DFT results

Task: estimate the Tersoff (force field) result for Ge-I.
Answer: G_VRH 58.05 GPa, Hill Young's modulus E_H 138.7 GPa, c11 138.5 GPa, c12 44.42 GPa, c44 66.82 GPa and polycrystalline Poisson's ratio ν (Hill average) 0.195
When it is measured, the shear modulus is 53.82 GPa (cubic, 298 K), the Young's modulus is 131.7 GPa (298 K), the C11 is 129.2 GPa (single crystal, 273 K, high purity), the C12 is 48.3 GPa (single crystal, 298 K, adiabatic), the C44 is 66.7 GPa (300 K) and the Poisson's ratio is 0.28.